Formula	Space group	Functional	Remark	Result
W₃S₂Se₄	#156	GFN1-xTB (tight binding)	doubtful: it relaxed to a cell whose proportions differ from the given one's by over 8%	electron effective mass m* 0.56 m_0
Au₂Ga	#225	DFT-PBEsol	-	mean density of states in a window of roughly ±0.2 eV centred on EF 0.351 states/eV per atom; mean Fermi speed 12.63 10⁵ m/s; polycrystalline shear modulus in the Voigt-Reuss-Hill approximation 9.80 GPa; E_VRH 28.63 GPa; C11 126.3 GPa; C12 118.7 GPa